Simulation summary

Q: What does r2SCAN give for Cl40 Sn1 Tl24 Zn7(110) surface (space group I-4m2)?
A: The surface energy is 0.13 J/m².

Q: What does r2SCAN+rVV10 give for the (10-11) surface of AgAsS2 (space group R-3)?
A: The surface energy is 0.33 J/m².

Task: estimate the r2SCAN result for Ga3 Zn1 Zr2(001) surface (space group Cm).
Answer: surface energy 1.59 J/m²

Q: What does r2SCAN give for Al4 Ba1 Ni1(010) surface (space group Cmcm) (spin polarisation off) (remark: perhaps lowered by a distortion)?
A: The surface energy is 0.54 J/m².

Q: What does r2SCAN give for the (211) surface of Ca3AlO (space group Pm-3m)?
A: The surface energy is 0.91 J/m².

Q: What does r2SCAN give for the (21-31) surface of TaFeB (space group P-62m)?
A: The surface energy is 3.51 J/m².

Q: What does r2SCAN give for Ca1 Cd3 Mg12 Te16(211) surface (space group I-43m)?
A: The surface energy is 0.53 J/m².

Q: What does r2SCAN give for Ca1 H6 Ru1 Y1(211) surface (space group F-43m)?
A: The surface energy is 0.99 J/m².